Computed values

Task: estimate the r2SCAN shifted to the HSE06 gap result for KZn2(BO3)Br2 (space group R32).
Answer: long-wavelength refractive index 1.61, clamped-ion dielectric permittivity ε(∞) 2.58, index of refraction at 589 nm 1.63, long-wavelength birefringence 0.046, birefringence value (Δn) at λ = 589 nm 0.050 and Abbe number 43

Q: What does DFT (r2SCAN) give for Mg2GaO2(BO3) (space group Pbam)?
A: The B–O nearest-neighbor distance is 1.37 Å, the Ga–O nearest-neighbor distance is 1.93 Å and the Mg–O nearest-neighbor distance is 1.97 Å.

Q: What does r2SCAN+U give for MnP4O12 (space group P21)?
A: The hydrostatic pressure coefficient of the energy gap is 97.3 meV/GPa, the calculated change in band gap per unit volumetric strain is -2.57 eV, the d(log moment)/d(log volume) is 0.09 and the K is 26.4 GPa.

Task: estimate the DFT (r2SCAN) result for LaMgIrGe2 (space group I-4m2).
Answer: absorption cross section per unit volume of a small sphere in water from 400 to 700 nm 16 μm²/μm³ and absorption cross section per unit volume of a small sphere in water from 700 to 1350 nm 6.6 μm²/μm³

Q: What does r2SCAN shifted to the HSE06 gap give for CsNa2Li4B7O14 (space group P-1)?
A: The long-wavelength refractive index is 1.55, the clamped-ion dielectric permittivity ε(∞) is 2.42, the index of refraction at 589 nm is 1.57, the long-wavelength birefringence is 0.021, the birefringence value (Δn) at λ = 589 nm is 0.022 and the Abbe number is 77.

Q: What does DFT (r2SCAN) give for Sc8SiAs3Te4 (space group R-3m)?
A: The elastic constant C11 is 143 GPa, the elastic constant C12 is 39.0 GPa, the elastic constant C13 is 49.6 GPa, the elastic constant C33 is 131 GPa, the elastic constant C44 is 60.4 GPa and the elastic constant C14 is -15.6 GPa.

Task: estimate the DFT (r2SCAN) result for La2PuTaN5 (space group Cmc2_1).
Answer: Ta-site V_zz -22.1 ×10²¹ V/m², asymmetry parameter η of the Ta EFG tensor 0.43, unsigned quadrupole coupling constant (QCC) of Ta 1696 MHz and max. NQR freq. (Ta) 357 MHz

Q: What does DFT (r2SCAN) give for Mg4NiBi2 (space group I4/mcm)?
A: The mean atoms-in-molecules (AIM) charge on Mg is 1.50 e, the mean atoms-in-molecules (AIM) charge on Ni is -2.62 e and the mean atoms-in-molecules (AIM) charge on Bi is -1.68 e.

Task: estimate the DFT (r2SCAN) result for Sc2Al3Ge (space group R-3m).
Answer: absorption cross section per unit volume of a small sphere in water from 400 to 700 nm 11 μm²/μm³ and absorption cross section per unit volume of a small sphere in water from 700 to 1350 nm 3.2 μm²/μm³

Task: estimate the r2SCAN+SOC result for Hf3VRh2 (space group P4/mmm).
Answer: orbital moment per V atom (M ∥ c) -0.101 μB, orbital moment per Rh atom (M ∥ c) 0.001 μB, orbital magnetic moment of vanadium with spins along the b axis -0.098 μB and orbital magnetic moment of rhodium with spins along the b axis 0.004 μB

Task: estimate the r2SCAN+rVV10 result for Cs2OsCl6 (space group I4/mmm).
Answer: mean atoms-in-molecules (AIM) charge on Cs 0.87 e, mean atoms-in-molecules (AIM) charge on Os 1.52 e and mean atoms-in-molecules (AIM) charge on Cl -0.54 e

Task: estimate the DFT (r2SCAN) result for Na2LiRhH4 (space group Cmcm).
Answer: average atomic basin volume of sodium from Bader analysis 9.4 Å3, average atomic basin volume of lithium from Bader analysis 4.0 Å3, average atomic basin volume of rhodium from Bader analysis 28.2 Å3 and average atomic basin volume of hydrogen from Bader analysis 11.3 Å3